We ran HSE06-D3(BJ)//r2SCAN+rVV10 on the reaction SiH2Cl2(g) → SiH2Cl* + Cl* (dissociative adsorption) at the two atoms of one dimer (bare Ge and bare Ge) on strained Si0.5Ge0.5(001)-(2×1):H, lattice-matched in plane to Si (−2.0%), with the reaction site excluded from the H coverage (2.36 nm² cell) (remark: not checked against measurements; one random arrangement of the alloy) and found that its E_ads before reaction (negative = bound) is -0.59 eV and its product energy referenced to the separated reactants is -1.76 eV.
We ran RPBE//r2SCAN+rVV10 on the reaction PH2C(CH3)3(g) → PHC(CH3)3* + H* (dissociative adsorption) at the two atoms of one dimer (bare Si and bare Si) on H/Si(001)-(2×1), H-covered everywhere but the reaction site (2.36 nm² cell) (remark: not checked against measurements) and found that its E_ads before reaction (negative = bound) is -0.59 eV and its product energy referenced to the separated reactants is -1.50 eV.